Formula & Space group & System & experiment & Method & Remark & Result \\
\hline
SnGe3 & Cmcm, orthorhombic & - & - & r2SCAN meta-GGA & metallic, and in good metals electrons carry most of the heat; the lattice part leaves out scattering by electrons, so may be too high & lowest optical-branch frequency at the BZ center (negative for an imaginary mode) 49.44 cm⁻¹; directionally averaged lattice thermal conductivity κ_L at 300 K 28.27 W m-1 K-1; isotropic average of the lattice thermal conductivity tensor at 300 K in the absence of isotopic disorder 30.82 W m-1 K-1 \\
Ta2S5 & C2/c, monoclinic & - & - & AM05 & - & CBM effective mass 0.23 m0 \\
Cr2VSiC4 & P3m1, trigonal & - & - & DFT (PBEsol) & - & volume 10.3 Å³ per atom \\
ZrYSb & P4/nmm, tetragonal & - & - & OFR2 & - & electronic density of states near the Fermi level (within about 0.2 eV) 0.886 states/eV per atom \\
NdTeF & Cmme, orthorhombic & - & - & B1WC & - & largest on-site spin moment 2.887 μ_B \\
TiAgNaRb2Se4 & C222, orthorhombic & - & - & DFT (PBEsol) & - & CBM effective mass 1.19 m0 \\
NiRhSi4 & R-3m, rhombohedral & - & - & r2SCAN meta-GGA & without LO-TO splitting & top zone-centre optical mode 384 cm⁻¹ \\
Pb4CdS3Se2 & I4mm & +0.75% biaxial strain in the (110) plane & - & MACE-MPA-0 (machine-learned potential) & - & lowest optical-branch frequency at the BZ center (negative for an imaginary mode) -44.44 cm⁻¹ \\
HfMoTi2N4 & Pmm2 & - & - & DFT (PBEsol) & without LO-TO splitting & top zone-centre optical mode 694 cm⁻¹ \\
PdBaP2 & Cmcm, orthorhombic & - & - & HSE06 hybrid DFT & - & computed bandgap energy 0.00 eV \\
PdPtCo2Si2 & P4mm, tetragonal & +2.25% uniaxial strain along [110], other dimensions held & - & PET-OMat-S (machine-learned potential) & without LO-TO splitting & top zone-centre optical mode 408 cm⁻¹ \\
antimony & P4/mmm, tetragonal & - & Sb (amorphous): band gap = 0.1 eV & DFT-LDA & - & computed bandgap energy 0.00 eV \\
VNbMgO2F8 & Cm, monoclinic & +1.2% uniaxial strain along [100] & - & HSE06+D3(BJ) & - & volume 14.9 Å³ per atom \\
Ru2Nb & Fd-3m, cubic & - & - & MACE-MPA-0 (machine-learned potential) & without LO-TO splitting & top zone-centre optical mode 263 cm⁻¹ \\
NiZnSb2 & P-3m1, trigonal & - & - & SevenNet-0 (machine-learned potential) & - & incompressibility 63 GPa \\
trichromium silicide & Pm-3n, cubic & -1% biaxial strain in the (111) plane & - & r2SCAN meta-GGA & - & electronic density of states near the Fermi level (within about 0.2 eV) 0.642 states/eV per atom; strain energy 3.754 meV per atom; mean in-plane stress σ_∥ (positive = tensile) -5.493 GPa \\
CuPt3 & P4/mmm, tetragonal & - & - & EAM (force field) & - & volume 14.0 Å³ per atom \\
NiPtRu2 & P4mm, tetragonal & - & - & MS1 & - & volume 13.0 Å³ per atom \\
Al3InP3Sb & Pmm2, orthorhombic & -3% biaxial strain in the (001) plane & - & HSE06 hybrid DFT & - & lowest optical-branch frequency at the BZ center (negative for an imaginary mode) 63.91 cm⁻¹ \\
HfScN & P-6m2, hexagonal & - & - & HSE06 hybrid DFT & - & electronic density of states near the Fermi level (within about 0.2 eV) 0.246 states/eV per atom; modulus of rigidity (Hill average) 90.69 GPa; polycrystalline Young's modulus (Hill) 223.2 GPa; elastic tensor component C11 328.8 GPa; elastic tensor component C12 83.03 GPa; elastic tensor component C13 45.66 GPa \\
CoFeSrP2 & I-4m2, tetragonal & - & - & MACE-MPA-0 (machine-learned potential) & without LO-TO splitting & top zone-centre optical mode 351 cm⁻¹ \\
Zn2SeCl2 & C2/m, monoclinic & - & - & HISS & - & computed bandgap energy 1.90 eV \\
CsClF6 & R-3m, rhombohedral & - & - & r2SCAN meta-GGA & - & volumetric mass density 3.268 g/cm³; average nearest-neighbour interatomic distance 1.976 Å; d_min(Cl–first shell) 1.796 Å; maximum first-shell Cl–neighbour separation r_max 1.796 Å \\
In4ScN5 & I-4m2, tetragonal & - & - & r2SCAN meta-GGA & - & volume 15.4 Å³ per atom \\
InAlPBi & P-4m2, tetragonal & - & - & r2SCAN meta-GGA & - & incompressibility 55 GPa \\
SnPt8 & I4/mmm, tetragonal & - & - & SOGGA & - & electronic density of states near the Fermi level (within about 0.2 eV) 0.964 states/eV per atom \\
Fe6Pt4NiPd & I4/mmm & - & - & optPBE-vdW & - & volume 13.7 Å³ per atom \\
Al2GaInN3Sb & Pm, monoclinic & on the lattice of InGaAl2N3As & - & DFT (PBEsol) & - & lowest optical-branch frequency at the BZ center (negative for an imaginary mode) 20.05 cm⁻¹ \\
Ag5Sn & P-62m & - & - & r2SCAN+rVV10 & - & computed bandgap energy 0.00 eV \\
Cs2RbTlPd2S4 & Cm & - & - & HSE06 hybrid DFT & - & mean Rb–neighbor distance (17 nearest neighbors) 3.894 Å; mean Tl–neighbor distance (17 nearest neighbors) 3.877 Å \\
In3GaP3Sb & R3m & +3% uniaxial strain along [1-100] & - & PBE0 & - & volume 26.8 Å³ per atom \\
PdYAs & F-43m, cubic & - & - & PBEsol on HSE06 bands+SOC & - & isotropic average of the electron mobility at T = 300 K 97.73 cm² V⁻¹ s⁻¹; isotropically averaged hole mobility (T = 300 K) 1278 cm² V⁻¹ s⁻¹ \\